crystal; case; functional; remark; result
the reaction Mo(acac)2* + H* → Mo(acac)* + Hacac* on Mo(111); Hacac: acetylacetone (enol), acac: acetylacetonate; harmonic transition-state theory on optB88-vdW//rev-vdW-DF2; "the same calculation in rev-vdW-DF2 missed its lab check on barriers; a much lower path may exist; only an estimate, as no saddle converged"; "log10 of the forward rate constant in s⁻¹ at 200 °C, per site at unit coverages -31.9; log10 of the forward rate constant in s⁻¹ at 300 °C, per site at unit coverages -24.1; log10 of the forward rate constant in s⁻¹ at 400 °C, per site at unit coverages -18.6; log10(k_rev/s⁻¹) at 300 °C, per site at unit coverages -14.8"
EtCp* → cyclo[C(CH2CH2)CHCHCHCH]* + H* on Ir(100); -; harmonic transition-state theory on r2SCAN+rVV10//rev-vdW-DF2; the same calculation in rev-vdW-DF2 missed its lab check on barriers; "lg(k_fwd/s⁻¹) at 200 °C 9.3; lg(k_fwd/s⁻¹) at 300 °C 9.8; lg(k_fwd/s⁻¹) at 400 °C 10.1; log10(k_rev/s⁻¹) at 300 °C, per site at unit coverages 4.3"
dissociation of adsorbed Rh(CH2CHCH2)3 into adsorbed Rh(CH2CHCH2)2(CH2CHCH) and H on O-precovered Rh(211) (7.9 O atoms per nm²); periodic surface cell of 1.78 square nanometres; harmonic transition-state theory on r2SCAN+rVV10//rev-vdW-DF2; "the same calculation in rev-vdW-DF2 missed its lab check on clean surfaces' barriers; the slab's lower magnetic state isn't used; may be too fast, as any rise to the separated fragments isn't counted"; "lg(k_fwd/s⁻¹) at 200 °C 10.6; lg(k_fwd/s⁻¹) at 300 °C 11.0; lg(k_fwd/s⁻¹) at 400 °C 11.2; log10(reaction probability per collision from the gas) at 300 °C, site blocking by the layer ignored 0.0"
reaction Ru(cod)(CO)3* + O* → Ru(cod)(CO)2* + CO2* on Ru(0001) precovered with 7.5 O per nm²; 1.59 nm² cell, cod: 1,5-cyclooctadiene; harmonic transition-state theory on rev-vdW-DF2; "this method missed its lab check on clean surfaces' barriers; a ligand is bound by another atom than usual; the barrier may be too low, as DFT didn't follow the whole path; DFT didn't follow the whole path; may be too fast, as any rise to the separated fragments isn't counted"; "log10 of the forward rate constant in s⁻¹ at 200 °C, per site at unit coverages -6.9; log10 of the forward rate constant in s⁻¹ at 300 °C, per site at unit coverages -3.2; log10 of the forward rate constant in s⁻¹ at 400 °C, per site at unit coverages -0.7"